Simulation summary

[transition-state theory on rev-vdW-DF2//r2SCAN+rVV10 (no better than guessing on published processes)] TiN(111), with a full layer of O in the places of the next N, and H on one O in three versus methylated amorphous SiO2 (a model of SiOCH), with 2.8 Si-CH3 and 1.4 OH per nm², initial uptake of bis(ethylcyclopentadienyl)ruthenium after the inhibitor bis(dimethylamino)dimethylsilane (100 Pa; a layer with a one-molecule gap in each cell wherever it stays, which leaves SiOCH with none), precursor at 10 Pa (remark: this method missed its lab check on sticking probabilities; first steps on ideal surfaces, not a film's selectivity; one patch of a glass that a learned potential made; the slab may have a lower form; this approach missed its lab check on selectivity; uptake on SiOCH may be too high; uptake on oxidised TiN is rough): base-10 logarithm of the oxidized-TiN-to-SiOCH uptake rate ratio at 250 °C = 2.3, base-10 logarithm of the oxidized-TiN-to-SiOCH uptake rate ratio at 350 °C = 1.3